DFT results

[ωB97M-V//PBE0-D3(BJ)] gas-phase reaction Si(NMe2)3(dmp) → Si(NMe2)3 + dmp, dmp: 3-dimethylaminopropyl (remark: not checked against measurements): bond dissociation enthalpy, ΔH_298 = 385.1 kJ mol⁻¹, Gibbs free energy change of the reaction at 298 K and 1 bar = 317 kJ mol⁻¹, Gibbs free energy change of the reaction at 500 K and 1 bar = 268 kJ mol⁻¹, Gibbs free energy change of the reaction at 700 K and 1 bar = 219 kJ mol⁻¹
[RPBE//rev-vdW-DF2] Rh(cod)Cp adsorbed on Rh(111) precovered with 3.8 NH per nm², 1.57 nm² cell, cod: 1,5-cyclooctadiene (remark: the same calculation in rev-vdW-DF2 missed its lab check on clean surfaces; it binds differently on the clean surface): adsorption energy difference from the bare surface (positive if weaker) = 0.11 eV
[r²SCAN ΔSCF on r²SCAN+rVV10 geometries] gaseous N,N'-diisopropylacetamidine (HiPr-amd), C atom (bonded to 2 N and C), molecule in isolation: C 1s core-electron binding energy (CEBE) relative to vacuum after calibration to a single measured line = 291.88 eV, C 1s core-level shift with respect to C bound to 4 H atoms in gaseous CH4 = 1.04 eV, initial-state contribution to the C 1s core-level shift relative to C bonded to 4 H in gas-phase CH4 = 2.25 eV, final-state term of ΔBE(C 1s) vs. gas-phase CH4 (reference C bonded to 4 H) = -1.21 eV
[optB88-vdW//rev-vdW-DF2] adlayer of atomic Si on Si-terminated tetragonal WSi2(112), 1.24 nm² surface supercell (remark: not checked against measurements; the surface itself rearranges; lies above a mixture of thinner and denser layers in rev-vdW-DF2): E_f per adsorbate at 9.6 nm⁻² (average, referenced to SiH4(g) and H2(g)) = 0.11 eV